| Compound | System | Method | Remark | Result |
|---|---|---|---|---|
| reaction Co(CH3NC(CH3)NCH2)(Me-amd)* → Co(Me-amd)* + CH3NC(CH3)NCH2* on Co(0001) | Me-amd: N,N'-dimethylacetamidinate | harmonic transition-state theory on rev-vdW-DF2 | this method missed its lab check on barriers | log10 of the forward rate constant in s⁻¹ (200 °C) 4.4; log10 of the forward rate constant in s⁻¹ (300 °C) 6.2; log10 of the forward rate constant in s⁻¹ (400 °C) 7.4; log10 of the backward rate constant in s⁻¹ (300 °C, per site at unit coverages) 4.8 |
| dissociation of CH3CCHCCH3* into CH3CCHCCH2* and H* on the Al-terminated θ-CuAl2(001) surface precovered with 10.9 O atoms/nm² | 1.46 nm² cell | harmonic transition-state theory on r2SCAN+rVV10//rev-vdW-DF2 | the same calculation in rev-vdW-DF2 missed its lab check on clean surfaces' barriers; the surface itself rearranges; the layer rearranges into a higher form than its reference, and a lower one may exist; the layer has a lower arrangement that the search missed; the barrier may be too high, as the path starts above the reactants' lowest state; may include a further rebuilding of the surface | log10 of the backward rate constant in s⁻¹ (300 °C, per site at unit coverages) -13.4 |
| CH3NH* dissociation to CH2NH* + H* on the NiAl(110) surface exposing both Al and Ni | - | r2SCAN+rVV10//rev-vdW-DF2 | the same calculation in rev-vdW-DF2 missed its lab check | activation barrier from the adsorbed reactant 1.02 eV |
| Si-for-Mo substitution at the (114)[1-10] symmetric tilt grain boundary in MoSi2 with the C11b structure | substituting for Mo 2.1 Å from the boundary plane, one antisite atom per 0.81 nm² | DFT-r2SCAN | not checked against measurements | segregation energy from a substitutional site in bulk MoSi2 (negative if bound) -2.26 eV |
| bixbyite indium(III) oxide | vacant In site adjacent to a H interstitial, in its lowest form at each charge | DFT-HSE06 | not checked against measurements | lowest principal value of the elastic dipole (positive if it expands the crystal) (charge -2, Fermi level at the valence band top) 0.1 eV; middle principal value of the elastic dipole (positive if it expands the crystal) (charge -2, Fermi level at the valence band top) 5.0 eV; highest principal value of the elastic dipole (positive if it expands the crystal) (charge -2, Fermi level at the valence band top) 5.9 eV |
| Al adatom on the Al-terminated (11-1) surface of C2/m CuAl | top atoms shifted to the lowest form found in the cut's own cell, cell with β = 125° | DFT-PBEsol | not checked against measurements; another, rearranged cut of this plane is lower; this form of the face wouldn't be stable in equilibrium | effective formation energy (against the bulk, stoichiometric crystal at 300 °C) -0.07 eV |
| amorphous Si3N4 with surface densities of 4.3 NH2 and 4.3 NH per nm² | reaction Mo(CO)6 → MoC6O6(NH2)* (in which the surface's Si-N bond parts, with what it took from the surface in brackets) at a full inhibitor layer of 1,2,4-triazole (bound by triazole + NH2* → C2H2N3* + NH3; 3.4 per nm²), less one molecule per cell,, 1.16 nm² cell, gas at 10 Pa | transition-state theory on optB88-vdW//r2SCAN+rVV10 | not checked against measurements; its edge-sharing tetrahedra may be unusually reactive; one patch of a glass that a learned potential made; the slab has a lower form; with estimated vibrations | log10 of the net rate per site in s⁻¹, ignoring competing reactions (150 °C) -16.1; log10 of the net rate per site in s⁻¹, ignoring competing reactions (250 °C) -13.1; log10 of the net rate per site in s⁻¹, ignoring competing reactions (350 °C) -11.1 |
| gaseous Ni(C2H4)⁻ | doublet, anion of: (ethylene)nickel | ωB97X-D3(BJ) | more diffuse functions might bind the anion more | Ni-C distance (center to ligand) 1.903 Å |